Calculated properties

rev-vdW-DF2 run on bilayer of α-In2Se3-type Al2Te3 (fourfold side down) midway between AbBcA BaAcB and AbBcA CbBaC stacking, atomic planes listed from the bottom, A/B/C for anions and a/b/c for cations (remark: not checked against measurements; rough, as the gap is nearly or fully closed; sensitive to the choice of valence shells) finished: relative energy with respect to AbBcA BaAcB stacking = 20.71 meV per unit cell, interlayer spacing d (between the facing atomic planes) = 3.572 Å
r²SCAN run on Al1 P1 (F-43m, cubic), cleavage along the (100) plane (remark: this method missed its lab check; may depend on the slab's thickness; leaves out plastic flow and lattice trapping) finished: ideally brittle (Griffith) mode I toughness, minimised over crack front orientation = 0.63 MPa m^0.5, maximum Griffith mode-I fracture toughness over crack-front directions = 0.64 MPa m^0.5
r2SCAN with a full core hole run on amorphous gallium-zinc oxide (2:1 Ga:Zn), O atom (neighbours Ga at 1.84 Å (which has 4 O), Ga at 1.95 Å (3 O), Zn at 2.03 Å (4 O), Zn at 2.38 Å (5 O); 3.26 Å from the defect) at an O vacancy (charge 0; the missing O was bonded to 2 Ga and 1 Zn; nearest metals Ga at 1.5 Å, Ga at 1.5 Å, Zn at 2.3 Å, Ga at 2.9 Å and Ga at 3.3 Å), convolved with a 1 eV broadening function, energies calibrated on the observed peak of ZnO (remark: such values missed their lab check; a learned potential made the glass) finished: leading-edge position of the O K-edge XAS at σ_abs = 0.25 Mb = 532.44 eV, O K-edge XAS centroid (528–548 eV) = 538.62 eV, O K-edge XAS peak position (1st of 2 peaks) = 534.1 eV, photon energy of O K-edge absorption peak 2 of 2 = 538.3 eV
r2SCAN+rVV10//rev-vdW-DF2 run on hydrogen transfer to the surface (AlH(CH3)2* → Al(CH3)2* + H*) on θ-CuAl2(001) with Al termination and an initial I adatom density of 6.8 nm⁻², surface cell area 1.46 nm² (remark: the same calculation in rev-vdW-DF2 missed its lab check on clean surfaces' barriers; the surface itself rearranges; an adsorbed state may be short-lived; the layer rearranges into a higher form than its reference, and a lower one may exist) finished: activation energy from the adsorbed reactant = 0.86 eV